| Compound | Space group | System | Functional | Result |
|---|---|---|---|---|
| triclinic Be<sub>3</sub>GeTe<sub>5</sub> | #1 | (010) facet | r2SCAN+rVV10 | E<sub>surf</sub> 0.54 J/m2 |
| Zn7BeTeSe7 | P1 | - | r2SCAN | bulk modulus 64 GPa |